Calculated properties

Task: estimate the r2SCAN+rVV10 result for Ta_5 cluster on monolayer MoS2 (lowest form found, unreacted with the surface) (remark: this method missed its lab check; rests on an intact structure that is metastable against reacting with the surface).
Answer: binding energy per atom against isolated adatoms (positive if bound) 2.42 eV, energy to detach one atom as an isolated adatom 2.75 eV, energy per atom relative to the bulk metal 2.81 eV and binding energy per atom against free atoms (positive if bound) 5.50 eV